DFT results

crystal & space group & case & functional & remark & result & experiment \\
\hline
Ti$_{3}$Sn$_{2}$S$_{5}$Se$_{5}$ & P3m1 & at 6 gigapascals & HSE06+D3(BJ) & - & near-Fermi-level density of states (DOS, window half-width ≈ 0.4 eV) 0.124 states/eV per atom & - \\
Ga$_{3}$AlPAs$_{3}$ & Amm2 & - & HSE06 & - & min. optical phonon freq. at Γ (imag. as negative) 65.60 cm^-1 & - \\
Mn2PtNi9 & P-3m1 & - & LDA (VWN) & - & theoretical energy gap 0.0 eV & - \\
CuSnF$_{6}$ & P$\bar{1}$ & uniaxial strain ε = -1.5% along [010] & HSE06 & - & largest atomic spin magnetic moment 0.868 μB; E$_{strain}$ 0.244 meV per atom; uniaxial tensile stress (negative in compression) -0.291 GPa & - \\
GaAlN2 & I-42d & +0.8% biaxial strain in the (100) plane & r²SCAN & - & lattice parameter c 8.948 angstrom; density ρ 4.712 g/cm3; mean nearest-neighbor separation 1.909 angstrom; shortest bond length from Al to its first coordination sphere 1.891 angstrom; maximum distance from Al to its first-shell neighbors 1.892 angstrom; out-of-plane strain ε$_{⊥}$ for the (100) orientation -0.865 % & - \\
In$_{2}$Al$_{2}$P$_{3}$As & P$\bar{4}$m2 & - & PBEsol & - & theoretical energy gap 1.1 eV & - \\
KGaSe2 & C2/c & - & HSE06+BSE & - & binding energy of the first direct exciton 0.744 eV; refractive index n at 589 nm with electron-hole interaction 2.434 & - \\
Sc2CoIn & P4/mmm & -0.5% biaxial strain in the (100) plane & HISS & - & cell volume per atom 19 A^3/atom & - \\
SrMgGaAl$_{2}$ & Imm2 & - & r²SCAN & - & cell volume per atom 23 A^3/atom & - \\
La$_{2}$AuAg$_{3}$ & Pmm2 & at 1 gigapascals & OFR2 & - & cell volume per atom 23 A^3/atom & - \\
Ca$_{2}$RhAgN & P4/mmm & - & PBEsol & - & ρ(300 K) 8 μΩ cm & - \\
MgHfRuAu & F$\bar{4}$3m & - & PET-MAD-S 1.6 (machine-learned potential) & - & E$_{form}$ -0.5 eV atom⁻¹ & - \\
niobium disulfide (NbS$_{2}$) & Cm & - & r²SCAN+D3(BJ) & - & cell parameter a 5.771 angstrom; b-axis lattice constant 3.332 angstrom; lattice parameter c 6.366 angstrom; density ρ 4.470 g/cm3; mean nearest-neighbor separation 2.472 angstrom; average distance d$_{avg}$ from Nb to the 6 nearest atoms 2.472 angstrom & NbS2 (rhombohedral, R3m): density = 4.4 g/cm³ (298 K) \\
Mn4Pd4BiSb3 & P-43m & - & HSE06 & - & net magnetization 1.4 μ_B/atom & - \\
CuNbVO6 & P1 & - & DD-RSH-CAM & - & net magnetization 0.1 μ_B/atom & - \\
Ru$_{3}$RhSn$_{8}$ & P422 & -1% biaxial strain parallel to (100) & HSEsol+SOC & - & theoretical energy gap 0.0 eV & - \\
AuAlTe2 & I-42d & - & HSE06 & - & min. optical phonon freq. at Γ (imag. as negative) 24.11 cm^-1 & - \\
Cs$_{2}$LiAlCl$_{6}$ & Fm$\bar{3}$m & +0.75% biaxial strain parallel to (111) & PET-OMAD-S+D3(BJ) (machine-learned potential) & - & E$_{strain}$ 0.534 meV per atom; mean in-plane stress (negative in compression) 0.474 GPa & - \\
CdHgZn2Te4 & P3m1 & - & AM05 & doubtful: the gap is so narrow that the bands may be inverted & electron effective mass m* 0.03 m_0 & - \\
stannite-type copper cadmium tin selenide & - & - & PBEsol & - & min. optical phonon freq. at Γ (imag. as negative) 45.44 cm^-1 & - \\
TiV$_{2}$MoO$_{6}$ & R3 & - & PBEsol & - & net magnetization 0.2 μ_B/atom & - \\
AlW4 & I4/m & - & MACE-MPA-0 (machine-learned potential) & - & E$_{form}$ 0.0 eV atom⁻¹ & - \\
Nb$_{4}$Co$_{3}$Ir$_{5}$ & P2/m & - & HSE12s & - & near-Fermi-level density of states (DOS, window half-width ≈ 0.4 eV) 0.570 states/eV per atom; electron spin polarization in an energy window around E$_{F}$ 0.46 %; largest atomic spin magnetic moment 2.557 μB & - \\
Mg3PtPd2 & P4/mmm & - & HISS & - & cell volume per atom 16 A^3/atom & - \\